DFT results

[rVV10] HfZrTiS2Se4 [P-1, no. 2]: E_mix (ref. Hf2TiS2Se4 and Zr2TiS2Se4, both C2/m) = -0.019 meV per atom